Zr₆AgIn₅ (space group Cmmm, #65)
functional: r²SCAN
worst-axis ρ0λ: 29.0 ×10⁻¹⁶ Ω m²

VRh₈ (space group I4/mmm, #139)
functional: r²SCAN
worst-axis ρ0λ: 9.24 ×10⁻¹⁶ Ω m²

La₂Pd₃AuGe₄ (space group P4̄m2, #115)
functional: r²SCAN
worst-axis ρ0λ: 21.5 ×10⁻¹⁶ Ω m²

LaNi₃In₂ (space group P6̄2m, #189)
functional: r²SCAN
worst-axis ρ0λ: 20.8 ×10⁻¹⁶ Ω m²
transport spin polarisation: 18 %

Ca4In3Ge (space group P4/mmm)
functional: r²SCAN
worst-axis ρ0λ: 14.5 ×10⁻¹⁶ Ω m²

Ca₃Rh₂Sb₃ (space group Cmcm, #63)
functional: r²SCAN
worst-axis ρ0λ: 37.9 ×10⁻¹⁶ Ω m²

PtGe2 (space group P-1)
functional: r²SCAN
worst-axis ρ0λ: 33.8 ×10⁻¹⁶ Ω m²

La₆IrS₅ (space group C2/m, #12)
functional: r2SCAN+rVV10
worst-axis ρ0λ: 37.3 ×10⁻¹⁶ Ω m²

MnSiON (space group Pca2₁, #29)
functional: r²SCAN
worst-axis ρ0λ: 648 ×10⁻¹⁶ Ω m²

SrCoN (space group P4₂/mmc, #131)
functional: r²SCAN
worst-axis ρ0λ: 828 ×10⁻¹⁶ Ω m²

CrMnAs2 (space group Pmma)
functional: r²SCAN
worst-axis ρ0λ: 23.5 ×10⁻¹⁶ Ω m²
transport spin polarisation: 66 %

BaMg₂PtGa (space group I4mm, #107)
functional: r²SCAN
worst-axis ρ0λ: 16.7 ×10⁻¹⁶ Ω m²

Hf₄TaFe₅ (space group P4/mmm, #123)
functional: r²SCAN
worst-axis ρ0λ: 19.4 ×10⁻¹⁶ Ω m²

Mg₄CuIn (space group C2/c, #15)
functional: r²SCAN
worst-axis ρ0λ: 17.6 ×10⁻¹⁶ Ω m²

Y₆SbTe₃Se₂ (space group C2/m, #12)
functional: r2SCAN+rVV10
worst-axis ρ0λ: 37.8 ×10⁻¹⁶ Ω m²

MnFeGa (space group Pnma)
functional: r²SCAN
worst-axis ρ0λ: 21.0 ×10⁻¹⁶ Ω m²
transport spin polarisation: 74 %